DFT results

Calculations on Au4Sn2Bi3 (No. 12) with r²SCAN+rVV10 yield an interband ε2 (0.5 eV) of 167, an interband ε2 (0.75 eV) of 91, an interband ε2 (1 eV) of 55, an interband ε2 (1.25 eV) of 40, an interband ε2 (1.5 eV) of 32 and an interband ε2 (2 eV) of 20.
Calculations on Cs2MnCl2F2 (No. 139) with r²SCAN+U+rVV10 shifted to the HSE06 gap yield a refractive index at long wavelengths of 1.65, an electronic permittivity of 2.72, a refractive index at 589 nm of 1.67, a birefringence at long wavelengths of 0.030, a birefringence at 589 nm of 0.032 and a Abbe number of 55.
Calculations on Ba2SrZn2 (No. 65) with r2SCAN meta-GGA yield a mean Bader charge (Ba) of 0.98 e, a mean Bader charge (Sr) of -0.04 e and a mean Bader charge (Zn) of -0.96 e.
Calculations on Y2Se2S (Cmcm) with r2SCAN meta-GGA yield a r2SCAN gap without the coupling of 0.91 eV.
With r²SCAN+rVV10, we obtain for ZnAs2O4 (P21/c) a mean Bader charge (Zn) of 1.37 e, a mean Bader charge (As) of 1.81 e and a mean Bader charge (O) of -1.25 e.
With r2SCAN meta-GGA, we obtain for Sc2MgAu2 (No. 127) a daylight through a 10 nm film of 30 %, a width of hyperbolic range of 0.00 eV and a mean interband ε2 from 800 to 2500 nm of 36.
Calculations on Ca5Pd4Pt (No. 123) with r2SCAN meta-GGA yield a width of hyperbolic range of 0.00 eV and a mean interband ε2 from 800 to 2500 nm of 40.
With r2SCAN meta-GGA, we obtain for Y3NiGa2Al3 (No. 189) a resistivity times mean free path along worst axis of 35.1 ×10⁻¹⁶ Ω m².